According to HSE06 with spin-orbit coupling where it matters, at 300 K, Mg3In2AlP3Se2S (Pmn21) has a hole density-of-states effective mass (HSE06) of 0.85 m₀.